DFT results

formula & space group & theory & calculated E$_{onset}$ − E$_g$ [eV] & energy at which direct absorption first reaches 10 per micrometre [eV] & absorption coefficient at 589 nm from direct transitions [per μm] & ideal solar cell efficiency for a 0.5 μm thick absorber with direct absorption only [%] \\
\hline
ScMnY$_2$S$_6$ & #14 & r2SCAN shifted to the HSE06 gap & 0.02 & 2.03 & 11 & 30.8 \\